DFT results

HSEsol predicts that a (010) surface slab of SnSiO4 (approximately 10 Å in thickness, {110}-oriented in the parent tetragonal frame, sulfur in place of the outermost oxygen) has a calculated E_gap of 0.00 eV.

rev-vdW-DF2 predicts that SnGeCSi9 in Cm, #8 (remark: doubtful: it includes the strain energy of another functional's geometry) has an E_f of 0.22 eV atom⁻¹.